DFT results

| compound | symmetry | system | method | formation energy per atom [eV/atom] |
|---|---|---|---|---|
| CuAu-I ordered InGaAs2 | - | - | DFT (r2SCAN) | -0.4 |
| Li2CuSn | F-43m | - | DFT (r2SCAN) | -0.3 |
| SrBi2O4 | C2/m, monoclinic | - | HSE06+D3 | -1.8 |
| YTaN2 | R-3m, rhombohedral | - | DFT (r2SCAN) | -1.5 |
| YZnGe | P63/mmc | - | DFT (r2SCAN) | -0.8 |
| Hf2Sb2H | C2/m, monoclinic | - | DFT (r2SCAN) | -0.6 |
| NaPb4Se5 | Immm, orthorhombic | - | r2SCAN+rVV10 | -0.7 |
| Nb8W | I4/mmm, tetragonal | - | DFT (r2SCAN) | 0.0 |
| Y8Al7SbO24 | P-1 | no spin | r2SCAN0 | -3.5 |
| YHf3N4 | C2/m, monoclinic | - | DFT (r2SCAN) | -1.9 |
| Sr16FeSc7W8O48 | P-1, triclinic | - | r2SCAN+U | -3.1 |
| Ca3PbTi4O12 | Pm, monoclinic | - | DFT (r2SCAN) | -3.2 |